LAK on r2SCAN geometries run on indium zinc oxide (amorphous, 5 In per 1 Zn), O atom (bonded to 4 In; 3.16 Å from the defect) at an O vacancy holding one H (charge -1; as H on metal; the missing O was bonded to 3 In; nearest metals In at 1.7 Å, In at 2.0 Å, In at 2.3 Å, In at 2.9 Å and Zn at 3.4 Å) (remark: such values missed their lab check; a learned potential made the glass; the structure isn't a minimum in HSE06; it may ionize in a larger cell; metals trap two of the electrons, and in HSE06 such forms are almost never as stable as charge +1) finished: quadrupole coupling C_Q of ¹⁷O = -2.62 MHz
r²SCAN run on non-crystalline In–Ga–Zn oxide with [In]:[Ga]:[Zn] = 4:1:1, O atom (neighbours Ga at 1.86 Å (which has 4 O), Zn at 2.02 Å (4 O), In at 2.24 Å (5 O), In at 2.43 Å (6 O); 2.14 Å from the defect) at an O vacancy (charge +2; the missing O was bonded to 2 In and 1 Ga; nearest metals In at 2.0 Å, Ga at 2.1 Å, In at 2.7 Å, Zn at 3.1 Å and Ga at 3.1 Å) (remark: such values missed their lab check; a learned potential made the glass) finished: quadrupole coupling C_Q of ¹⁷O = -2.27 MHz, field-gradient asymmetry η = 0.85
HSE06 on r2SCAN geometries run on non-crystalline In–Ga–Zn oxide with [In]:[Ga]:[Zn] = 1:3:6, O atom (bonded to 2 Ga and 1 Zn; 3.88 Å from the defect) at interstitial H (charge -1; as a hydroxyl; nearest metals Ga at 2.3 Å, Zn at 2.3 Å, Zn at 2.6 Å, Zn at 2.7 Å and Zn at 2.8 Å) (remark: such values missed their lab check; a learned potential made the glass; metals trap two of the electrons, and in HSE06 such forms are almost never as stable as charge +1) finished: quadrupole coupling C_Q of ¹⁷O = 4.48 MHz
HSE06 on r2SCAN geometries run on amorphous Ga-Zn oxide (Ga:Zn = 1:1), O atom (bonded to 3 Ga; 2.68 Å from the defect) at interstitial H (charge +1; as a hydroxyl; nearest metals Ga at 2.4 Å, Zn at 2.4 Å, Ga at 2.7 Å, Ga at 2.7 Å and Zn at 2.9 Å) (remark: such values missed their lab check; a learned potential made the glass; includes a lasting rearrangement of the glass) finished: quadrupole coupling C_Q of ¹⁷O = 4.23 MHz
HSE06 on r2SCAN geometries run on indium zinc oxide (amorphous, 1 In per 5 Zn), O atom (bonded to 4 Zn; 3.49 Å from the defect) at an O vacancy (charge 0; the missing O was bonded to 1 In and 3 Zn; nearest metals Zn at 1.5 Å, Zn at 2.0 Å, Zn at 2.4 Å, In at 2.5 Å and Zn at 3.1 Å) (remark: such values missed their lab check; a learned potential made the glass) finished: quadrupole coupling C_Q of ¹⁷O = -2.28 MHz
r²SCAN run on indium gallium oxide (amorphous, 3 In per 1 Ga), O atom (bonded to 3 In; 1.47 Å from the defect) at interstitial H (charge -1; as a hydroxyl; nearest metals In at 2.3 Å, In at 2.4 Å, In at 2.7 Å, In at 2.9 Å and In at 2.9 Å) (remark: such values missed their lab check; a learned potential made the glass; metals trap two of the electrons, and in HSE06 such forms are almost never as stable as charge +1) finished: quadrupole coupling C_Q of ¹⁷O = 5.43 MHz, field-gradient asymmetry η = 0.10
LAK on r2SCAN geometries run on non-crystalline In–Ga–Zn oxide with [In]:[Ga]:[Zn] = 2:1:2, O atom (bonded to 1 In, 1 Ga and 1 Zn; 2.26 Å from the defect) at an O vacancy (charge +2; the missing O was bonded to 2 In, 1 Ga and 1 Zn; nearest metals Ga at 2.1 Å, Zn at 2.4 Å, In at 2.4 Å, In at 2.7 Å and Ga at 3.0 Å) (remark: such values missed their lab check; a learned potential made the glass; includes a lasting rearrangement of the glass) finished: quadrupole coupling C_Q of ¹⁷O = 5.09 MHz
LAK on r2SCAN geometries run on non-crystalline In–Ga–Zn oxide with [In]:[Ga]:[Zn] = 2:3:1, O atom (bonded to 1 In and 2 Ga; 3.37 Å from the defect) at interstitial H (charge -1; as H on metal; nearest metals Ga at 1.9 Å, In at 1.9 Å, Ga at 3.0 Å, Ga at 3.2 Å and Ga at 3.3 Å) (remark: such values missed their lab check; a learned potential made the glass; usually not the lowest form at this charge) finished: quadrupole coupling C_Q of ¹⁷O = 5.03 MHz